We ran r²SCAN on a (010)-oriented surface of AlCaMnO4 (Pnma) (on: anion) and found that its E_ads(H) on an anion is -0.38 eV. When a (110)-oriented surface of pyrochlore Mn2O7Y2 (on: anion) is calculated with r2SCAN+U, the E_ads(H) on an anion is -2.38 eV. When the (001) surface of Lu2CrO6 (C2/c) (on: anion) is calculated with r²SCAN, the E_ads(H) on an anion is -2.80 eV. When a (110)-oriented surface of inverse trirutile Cr2MoO6 (on: anion, u: Cr 0) is calculated with r2SCAN+U with 0 eV on Cr, the E_ads(H) on an anion is -1.90 eV.